At the GGA-PBEsol level, merenskyite (PdTe2) (under biaxial strain of -3% in the (10-10) plane) shows a density of states N(E) averaged over approximately EF ± 0.2 eV of 0.481 states/eV per atom, a Fermi velocity averaged over the Fermi surface of 6.584 10⁵ m/s and a half-trace of the in-plane stress tensor (compression negative) of -3.108 GPa. At the mBEEF level, La2Sb2Te3 (space group R-3m, rhombohedral) shows a density of states N(E) averaged over approximately EF ± 0.2 eV of 0.838 states/eV per atom. According to LDA, NbHfF6 (space group Fm-3m, cubic) (remark: doubtful: a missing or small moment may come from starting with too little spin, or none) has a density of states N(E) averaged over approximately EF ± 0.2 eV of 1.266 states/eV per atom. According to r²SCAN, Pd8Te (space group I4/mmm, tetragonal) has a density of states N(E) averaged over approximately EF ± 0.2 eV of 1.008 states/eV per atom. At the GGA-PBEsol level, NbVCrN3 (space group I4mm, tetragonal) (remark: doubtful) shows a density of states N(E) averaged over approximately EF ± 0.2 eV of 0.633 states/eV per atom, a spin polarization near the Fermi level of -13.93 %, a largest on-site spin moment of 2.110 Bohr magnetons, a magneto-crystalline anisotropy energy per atom (positive values indicate an easy axis) of 0.007 meV/atom, a uniaxial magnetocrystalline anisotropy constant Ku (positive for easy axis) of 0.115 MJ/m³ and a local orbital moment on the most magnetic species of -0.035 Bohr magnetons. According to HSE, Ti3Nb3Pb2 (space group R32) (on the lattice of Ti3Nb3Pt2) has a density of states N(E) averaged over approximately EF ± 0.2 eV of 0.805 states/eV per atom. According to HISS, PdNb (space group P4/nmm, tetragonal) has a density of states N(E) averaged over approximately EF ± 0.2 eV of 0.511 states/eV per atom, a Fermi velocity averaged over the Fermi surface of 4.861 10⁵ m/s, a VRH shear modulus G of 58.46 GPa, a Young's modulus (Voigt–Reuss–Hill average) of 160.7 GPa, an elastic stiffness coefficient c11 of 258.2 GPa and an elastic stiffness coefficient c12 of 235.5 GPa. According to GGA-PBEsol, Cd4Y (space group Pmma, orthorhombic) has a density of states N(E) averaged over approximately EF ± 0.2 eV of 0.487 states/eV per atom. At the HSE level, GaAl2P2As (space group I4mm, tetragonal) (+1.5% (110) biaxial strain, out-of-plane dimension fixed) shows a density of states N(E) averaged over approximately EF ± 0.2 eV of 0.325 states/eV per atom. At the r²SCAN level, Si (space group I4/mmm, tetragonal) shows a density of states N(E) averaged over approximately EF ± 0.2 eV of 0.378 states/eV per atom. At the HSE06+D3(BJ) level, P (space group Im-3m) shows a density of states N(E) averaged over approximately EF ± 0.2 eV of 0.394 states/eV per atom and a Fermi velocity averaged over the Fermi surface of 18.84 10⁵ m/s. According to GGA-PBEsol, Pd5V4Nb (space group P4/mmm, tetragonal) has a density of states N(E) averaged over approximately EF ± 0.2 eV of 0.959 states/eV per atom.